Computed values

MoNi2, (001) film, about 11 Å thick, with Pt for the outermost Ni | LDA | DOS within ~0.2 eV of EF: 0.858 states/eV per atom
monoclinic Hf2 S3 Te1 in Pm, freestanding sheet, 2 layers | LDA | DOS within ~0.2 eV of EF: 0.110 states/eV per atom
NiAl3 in Pnma, (001) surface, 4.8 Å film | PBEsol | DOS within ~0.2 eV of EF: 0.347 states/eV per atom
tetragonal Ba1 Ir1 Rh1 Sn2 in P4/nmm, (100) facet, 4.6 Å film | r2SCAN | DOS within ~0.2 eV of EF: 0.555 states/eV per atom
cubic Ni1 Ru1 Y2 in Fm-3m, (110) facet, 9.5 Å film | HSE06 (remark: doubtful) | DOS within ~0.2 eV of EF: 0.564 states/eV per atom
rhombohedral Ge1 Sb1 Te3 in R3m, freestanding sheet, 3 layers | r²SCAN+rVV10 | DOS within ~0.2 eV of EF: 0.451 states/eV per atom
NiAgCu4Al2 in R3m, (11-20) surface, 4.1 Å film | HSE06 (remark: doubtful) | DOS within ~0.2 eV of EF: 0.252 states/eV per atom
tetragonal Pt5 Ta4 Zn1 in P4/mmm, (101) facet, 8.3 Å film | r²SCAN+SOC | DOS within ~0.2 eV of EF: 0.627 states/eV per atom
Cu5 Ni1 Pt4, thin (100)-oriented layer, about 13 Å thick (on the ordered crystal's own axes) | MS-B86bl | DOS within ~0.2 eV of EF: 0.608 states/eV per atom | degree of spin polarisation around EF: -17.53 % | highest spin moment of any atom: 1.010 μB
trigonal C1 N2 Nb1 Ta2 in P3m1 | HSE06 | DOS within ~0.2 eV of EF: 0.325 states/eV per atom
Ti3N in R-3c | HSE06 | DOS within ~0.2 eV of EF: 0.511 states/eV per atom
cubic lanthanum monoxide in I-43m, (001) facet, 11.1 Å film | r²SCAN+D3(BJ)-ATM | DOS within ~0.2 eV of EF: 0.491 states/eV per atom
B1 Cr2 Pt6, thin (111)-oriented layer, about 14 Å thick (on the ordered crystal's own axes), with Mo for the outermost Cr | HSE12 | DOS within ~0.2 eV of EF: 0.178 states/eV per atom | degree of spin polarisation around EF: 57.24 % | highest spin moment of any atom: 3.653 μB
orthorhombic Fe1 La1 Si2 in Cmcm, (100) facet, 4.1 Å film | r2SCAN | DOS within ~0.2 eV of EF: 0.823 states/eV per atom
tetragonal Ti1 W4 in I4/m, (100) facet, 10.6 Å film | r²SCAN+SOC | DOS within ~0.2 eV of EF: 0.707 states/eV per atom
Ag1 Au8 Pd2, thin (110)-oriented layer, about 8 Å thick (on the ordered crystal's own axes) | r2SCAN | DOS within ~0.2 eV of EF: 0.273 states/eV per atom